Calculated properties

| Crystal | Space group | Theory | Valence-band spin splitting [meV] | Spin-splitting parameter α of the valence band [eV Å] | SOC-induced conduction-band spin splitting [meV] | Conduction-band spin-splitting coefficient α [eV Å] |
|---|---|---|---|---|---|---|
| CdP2 | P21/c | r2SCAN+SOC | 0.00 | 0.00 | 0.00 | 0.00 |
| Sr3SeO6 | P21/c, #14 | r2SCAN+SOC | 0.00 | 0.00 | 0.00 | 0.00 |